Simulation summary

RbKMgCl4 [I4mm] / PET-OMat-S (machine-learned potential) / bulk modulus B 21 GPa
trigonal Ag2CuLi3At6 [P31m] / r²SCAN / V/N 36 Å3/atom
orthorhombic TiZr2MoN4 [Cmmm] / PBEsol / enthalpy of formation -1.5 eV atom⁻¹
Na4BaAs2 [R-3m] / PBEsol / enthalpy of formation -0.6 eV atom⁻¹
tetragonal BaNaSb [P4/nmm] / SCAN / calculated direct band gap 0.862 eV
rhombohedral SnZrHfS6 [R3], at 0.5 gigapascals / r²SCAN+D3(BJ) / lowest zone-center optical phonon frequency (negative if imaginary) 48.94 cm⁻¹
Ba2Ga3Si [Amm2] / HSE06 / calculated energy gap 0.0 eV
hexagonal CuSrGe [P-6m2] / HISS / density of states within about 0.2 eV of the Fermi energy 0.481 states/eV per atom / average Fermi velocity 6.008 10⁵ m/s
tetragonal Ru3Nb [I4/mmm], same cell size and shape as NbAl3 / WC / calculated energy gap 0.0 eV; vs experiment: unstrained Ru3Nb (phase not stated): band gap = 0 eV (a metal, no gap)
monoclinic CdSn2O2Cl2 [C2/m] / rVV10 / lowest zone-center optical phonon frequency (negative if imaginary) 60.16 cm⁻¹
tetragonal ScMgNO [P4/mmm], at 5 gigapascals / LDA / V/N 10 Å3/atom
rhombohedral ordered GaSn0.5Si0.5Se [R3m] / rVV10 / c44 11.10 GPa / Poisson's ratio (Voigt–Reuss–Hill average) 0.283
β-cristobalite silica [I-42d], shear strain of +3% between the [110] and [001] directions / evGW0@r²SCAN / calculated energy gap 9.4 eV; vs experiment: unstrained SiO2 (quartz, P3121): band gap = 9.0 eV (approximate)
cubic AlCuIr2 [Fm-3m] / r²SCAN+D3(BJ) / calculated energy gap 0.0 eV
cubic GaCuC4P4 [P-43m] / r²SCAN / hole eff. mass (directional harmonic avg.) 1.266 m₀ / highest zone-center phonon frequency of the computed cell 1448 cm⁻¹
trigonal Ga5InAs3Sb3 [P3m1] / PBEsol / c44 28.23 GPa / Poisson's ratio (Voigt–Reuss–Hill average) 0.260 / estimated Vickers hardness (empirical correlation) 4.893 GPa / polycrystalline longitudinal sound velocity 4.261 km s⁻¹ / shear sound speed (polycrystalline) 2.429 km s⁻¹ / Debye temperature from elastic constants 269.4 K